DFT results

* methylated amorphous SiO2 with 2.8 Si-CH3/nm² and 1.4 OH/nm² (model of SiOCH), reaction O-H* + SiCl4 → O-SiCl3* + HCl, in-plane cell area 1.45 nm², pressure of the gas 10 Pa: transition-state theory on rev-vdW-DF2//r2SCAN+rVV10 (remark: this method missed its lab check on sticking probabilities; one patch of a glass that a learned potential made; the slab may have a lower form) Arrhenius activation energy of the reaction from the adsorbed state (250 °C) 0.94 eV, log10 of the rate constant of the reaction from the adsorbed state in s⁻¹ (250 °C) 2.3, log10 of the reverse rate constant in s⁻¹ (250 °C) -1.7, log10 of the reaction probability per collision (250 °C) -10.4